DFT results

Cu2Ga2TeSe3 (C2) by AMSET without the carriers' screening of phonons (r2SCAN's bands fitted to HSE06's, with spin-orbit coupling) -> μe (n = 10¹⁹ cm⁻³, 600 K, AMSET) 274 cm² V⁻¹ s⁻¹
In2GeS (I-42d) by AMSET without the carriers' screening of phonons (r2SCAN's bands fitted to HSE06's, with spin-orbit coupling) -> μe (n = 10¹⁹ cm⁻³, 600 K, AMSET) 493 cm² V⁻¹ s⁻¹